Calculated properties

- KMo2AgC2 (space group P-6m2, No. 187), neutral missing C atom (v(C)), 24-atom cell, from the pure elements: revPBE (remark: doubtful: it includes the strain energy of another functional's geometry) defect formation energy 0.82 eV